amorphous InGaZnO4 (cooled at 270 K/ps), O atom (neighbours Ga at 1.86 Å (which has 4 O), Zn at 2.05 Å (5 O), Ga at 2.06 Å (3 O), In at 2.36 Å (5 O); 2.63 Å from the defect) at an O vacancy (charge 0; the missing O was bonded to 2 In, 1 Ga and 1 Zn; nearest metals Ga at 1.5 Å, Zn at 2.2 Å, In at 2.3 Å, In at 2.8 Å and Ga at 3.3 Å) by HSE06 on r2SCAN geometries (remark: such values missed their lab check; a learned potential made the glass) -> oxygen-17 quadrupolar coupling C_Q 2.77 MHz, EFG asymmetry parameter η 0.64
amorphous In2O3, O atom (bonded to 4 In; 3.52 Å from the defect) at interstitial H (charge +1; as a hydroxyl; nearest metals In at 2.7 Å, In at 2.7 Å, In at 2.8 Å, In at 3.1 Å and In at 3.3 Å) by LAK on r2SCAN geometries (remark: such values missed their lab check; a learned potential made the glass; includes a lasting rearrangement of the glass) -> oxygen-17 quadrupolar coupling C_Q -2.23 MHz
In-Zn-O in the amorphous phase (In:Zn at. ratio 1:3), O atom (bonded to 1 In and 3 Zn; 3.01 Å from the defect) at an O vacancy (charge 0; the missing O was bonded to 2 In and 2 Zn; nearest metals In at 1.7 Å, Zn at 2.3 Å, In at 2.5 Å, Zn at 2.6 Å and Zn at 3.1 Å) by HSE06 on r2SCAN geometries (remark: such values missed their lab check; a learned potential made the glass; it may ionize in a larger cell; includes a lasting rearrangement of the glass) -> oxygen-17 quadrupolar coupling C_Q 2.78 MHz
amorphous In-Ga-Zn-O (In:Ga:Zn = 1:3:2), O atom (bonded to 2 In and 1 Ga; 1.90 Å from the defect) at an O vacancy (charge +2; the missing O was bonded to 2 In, 1 Ga and 1 Zn; nearest metals Ga at 2.1 Å, In at 2.3 Å, Zn at 2.5 Å, In at 2.7 Å and Ga at 3.6 Å) by LAK on r2SCAN geometries (remark: such values missed their lab check; a learned potential made the glass; includes a lasting rearrangement of the glass) -> oxygen-17 quadrupolar coupling C_Q 4.61 MHz
Ga-Zn-O in the amorphous phase (Ga:Zn at. ratio 1:1), O atom (bonded to 2 Ga and 1 Zn at 1.85 to 2.03 Å), defect-free, quenched sample 1 by LAK on r2SCAN geometries (remark: such values missed their lab check; a learned potential made the glass) -> oxygen-17 quadrupolar coupling C_Q 6.31 MHz
amorphous In-Ga-Zn-O (In:Ga:Zn = 2:1:3), O atom (bonded to 1 In and 3 Zn; 3.35 Å from the defect) at interstitial H (charge +1; as a hydroxyl; nearest metals In at 2.3 Å, Zn at 2.5 Å, In at 2.6 Å, Zn at 3.0 Å and In at 3.1 Å) by HSE06 on r2SCAN geometries (remark: such values missed their lab check; a learned potential made the glass) -> oxygen-17 quadrupolar coupling C_Q -2.37 MHz
In-Zn-O in the amorphous phase (In:Zn at. ratio 1:5), O atom (bonded to 4 Zn; 3.72 Å from the defect) at interstitial H (charge -1; as a hydroxyl; nearest metals Zn at 2.4 Å, Zn at 2.5 Å, Zn at 2.5 Å, Zn at 2.5 Å and Zn at 2.6 Å) by r²SCAN (remark: such values missed their lab check; a learned potential made the glass; it may ionize in a larger cell; metals trap two of the electrons, and in HSE06 such forms are almost never as stable as charge +1) -> oxygen-17 quadrupolar coupling C_Q 2.64 MHz, EFG asymmetry parameter η 0.40
amorphous Ga-Zn oxide (Ga:Zn = 1:2), O atom (bonded to 2 Ga and 2 Zn at 1.87 to 2.17 Å), defect-free, quenched sample 2 by r2SCAN with semicore states (remark: such values missed their lab check; a learned potential made the glass) -> oxygen-17 quadrupolar coupling C_Q -2.61 MHz
amorphous In-Ga-Zn-O (In:Ga:Zn = 5:1:3), O atom (bonded to 2 In, 1 Ga and 1 Zn; 3.73 Å from the defect) at an O vacancy (charge +2; the missing O was bonded to 3 In; nearest metals In at 2.1 Å, In at 2.4 Å, In at 2.5 Å, Ga at 3.1 Å and Zn at 3.5 Å) by LAK on r2SCAN geometries (remark: such values missed their lab check; a learned potential made the glass) -> oxygen-17 quadrupolar coupling C_Q -1.95 MHz
In-Zn-O in the amorphous phase (In:Zn at. ratio 1:1), O atom (bonded to 2 In and 2 Zn; 3.35 Å from the defect) at interstitial H (charge +1; as a hydroxyl; nearest metals Zn at 2.3 Å, Zn at 2.5 Å, In at 2.7 Å, Zn at 2.7 Å and In at 2.9 Å) by r²SCAN (remark: such values missed their lab check; a learned potential made the glass; includes a lasting rearrangement of the glass) -> oxygen-17 quadrupolar coupling C_Q 2.18 MHz, EFG asymmetry parameter η 0.74
amorphous In-Ga-Zn-O (In:Ga:Zn = 3:1:2), O atom (bonded to 2 In and 2 Zn; 3.66 Å from the defect) at an O vacancy (charge +2; the missing O was bonded to 1 In, 2 Ga and 1 Zn; nearest metals Zn at 2.0 Å, In at 2.1 Å, Ga at 2.2 Å, Ga at 2.3 Å and In at 3.7 Å) by r²SCAN (remark: such values missed their lab check; a learned potential made the glass; includes a lasting rearrangement of the glass; the sign means little, as η is near 1) -> oxygen-17 quadrupolar coupling C_Q 2.30 MHz, EFG asymmetry parameter η 0.99
amorphous In-Ga-Zn oxide (In:Ga:Zn = 1:4:1), O atom (bonded to 1 In and 3 Ga; 2.30 Å from the defect) at interstitial H (charge -1; as H on metal; nearest metals Ga at 1.6 Å, Ga at 1.7 Å, Ga at 2.9 Å, Ga at 3.1 Å and Ga at 3.2 Å) by LAK on r2SCAN geometries (remark: such values missed their lab check; a learned potential made the glass; usually not the lowest form at this charge) -> oxygen-17 quadrupolar coupling C_Q 1.54 MHz
In-Ga-O in the amorphous phase (In:Ga at. ratio 3:1), O atom (bonded to 3 In and 1 Ga at 1.91 to 2.20 Å), defect-free, quenched sample 3 by LAK on r2SCAN geometries (remark: such values missed their lab check; a learned potential made the glass; the sign means little, as η is near 1) -> oxygen-17 quadrupolar coupling C_Q 2.26 MHz
amorphous In-Ga-Zn-O (In:Ga:Zn = 10:1:1), O atom (bonded to 2 In and 1 Zn; 3.32 Å from the defect) at an O vacancy (charge +2; the missing O was bonded to 2 In and 1 Ga; nearest metals In at 2.0 Å, In at 2.2 Å, Ga at 2.3 Å, In at 3.6 Å and Zn at 3.8 Å) by HSE06 on r2SCAN geometries (remark: such values missed their lab check; a learned potential made the glass; includes a lasting rearrangement of the glass) -> oxygen-17 quadrupolar coupling C_Q 5.59 MHz
amorphous In-Ga-Zn-O (In:Ga:Zn = 2:1:1), O atom (bonded to 1 In, 1 Ga and 2 Zn at 1.90 to 2.28 Å), defect-free, quenched sample 5 by HSE06 on r2SCAN geometries (remark: such values missed their lab check; a learned potential made the glass) -> oxygen-17 quadrupolar coupling C_Q -1.94 MHz
amorphous In-Ga-Zn-O (In:Ga:Zn = 1:1:2), O atom (bonded to 1 In, 2 Ga and 1 Zn; to 1 In and 2 Ga without the defect; 3.02 Å from the defect) at interstitial H (charge -1; as H on metal; nearest metals Zn at 1.7 Å, In at 1.9 Å, Ga at 2.9 Å, Zn at 3.4 Å and Zn at 3.5 Å) by r²SCAN (remark: such values missed their lab check; a learned potential made the glass; usually not the lowest form at this charge) -> oxygen-17 quadrupolar coupling C_Q 3.31 MHz, EFG asymmetry parameter η 0.64
amorphous In-Ga-Zn oxide (In:Ga:Zn = 2:2:1), O atom (bonded to 3 In and 1 Ga at 1.86 to 2.41 Å), defect-free, quenched sample 8 by HSE06 on r2SCAN geometries (remark: such values missed their lab check; a learned potential made the glass) -> oxygen-17 quadrupolar coupling C_Q -3.05 MHz
In-Ga-O in the amorphous phase (In:Ga at. ratio 1:2), O atom (bonded to 2 In and 1 Ga; 1.64 Å from the defect) at an O vacancy (charge +2; the missing O was bonded to 1 In and 2 Ga; nearest metals Ga at 1.7 Å, Ga at 1.9 Å, In at 2.2 Å, In at 3.2 Å and Ga at 3.5 Å) by LAK on r2SCAN geometries (remark: such values missed their lab check; a learned potential made the glass) -> oxygen-17 quadrupolar coupling C_Q 4.66 MHz
amorphous In-Ga-Zn-O (In:Ga:Zn = 1:2:1), O atom (bonded to 1 In and 2 Ga; to 1 In and 3 Ga without the defect; 3.58 Å from the defect) at interstitial H (charge -1; as a hydroxyl; nearest metals In at 2.6 Å, Ga at 2.6 Å, In at 2.6 Å, Ga at 2.9 Å and Ga at 3.3 Å) by HSE06 on r2SCAN geometries (remark: such values missed their lab check; a learned potential made the glass; metals trap two of the electrons, and in HSE06 such forms are almost never as stable as charge +1; includes a lasting rearrangement of the glass; the sign means little, as η is near 1) -> oxygen-17 quadrupolar coupling C_Q -5.07 MHz
amorphous In-Ga-Zn-O (In:Ga:Zn = 3:1:1), O atom (bonded to 2 In, 1 Ga and 1 Zn; 2.76 Å from the defect) at an O vacancy (charge +2; the missing O was bonded to 2 In and 2 Zn; nearest metals Zn at 2.2 Å, In at 2.4 Å, In at 2.5 Å, Zn at 2.7 Å and Ga at 3.4 Å) by r²SCAN (remark: such values missed their lab check; a learned potential made the glass) -> oxygen-17 quadrupolar coupling C_Q 2.93 MHz, EFG asymmetry parameter η 0.27
amorphous In-Ga-Zn-O (In:Ga:Zn = 4:2:3), O atom (bonded to 3 In and 1 Zn; 3.19 Å from the defect) at interstitial H (charge +1; as a hydroxyl; nearest metals Ga at 2.5 Å, In at 2.5 Å, In at 2.6 Å, Ga at 2.7 Å and In at 2.8 Å) by LAK on r2SCAN geometries (remark: such values missed their lab check; a learned potential made the glass) -> oxygen-17 quadrupolar coupling C_Q 2.73 MHz
amorphous In-Ga-Zn-O (In:Ga:Zn = 1:3:6), O atom (bonded to 2 Ga and 1 Zn at 1.85 to 1.99 Å), defect-free, quenched sample 3 by r2SCAN with semicore states (remark: such values missed their lab check; a learned potential made the glass) -> oxygen-17 quadrupolar coupling C_Q 5.41 MHz